Simulation summary

Task: estimate the BEEF-vdW on rev-vdW-DF2 geometries result for an ordered monolayer of the thiol C6HF5S (R-SH → RS* + ½ H2, R = pentafluorophenyl) on clean aluminum (111) surface (3.63 molecules per nm², 2 per cell) (remark: not checked against measurements).
Answer: surface work function prior to functionalisation 4.30 eV

Task: estimate the r2SCAN+rVV10 on rev-vdW-DF2 geometries result for an ordered monolayer of the amine C4H11N (R-NH2 → RNH2*, R = butyl) on clean iridium (111) surface (4.49 molecules per nm², 2 per cell) (remark: not checked against measurements).
Answer: surface work function prior to functionalisation 5.64 eV